DFT (r2SCAN) run on SnZn3Pt4La2 [P-4m2] finished: theoretical band gap with spin-orbit coupling = 0.00 eV
DFT (r2SCAN) run on NdOs4P12 [Im-3] (remark: 4f levels left out) finished: theoretical band gap with spin-orbit coupling = 0.00 eV
r²SCAN+rVV10 run on BiAg2GeS4 [Pmn21] finished: theoretical band gap with spin-orbit coupling = 0.00 eV
DFT (r2SCAN) run on Pt5Rh2Ni5 [C2/m] finished: theoretical band gap with spin-orbit coupling = 0.00 eV
DFT (r2SCAN) run on Ga3AgPt4Ca2 [P-4m2] finished: theoretical band gap with spin-orbit coupling = 0.00 eV
DFT (r2SCAN) run on Pt9MnTa2 [P4/mmm] finished: theoretical band gap with spin-orbit coupling = 0.00 eV
DFT (r2SCAN) run on HgRb6F12 [R-3] finished: theoretical band gap with spin-orbit coupling = 0.00 eV
DFT (r2SCAN) run on Sn4Rh3NiSr2 [P-4m2] finished: theoretical band gap with spin-orbit coupling = 0.00 eV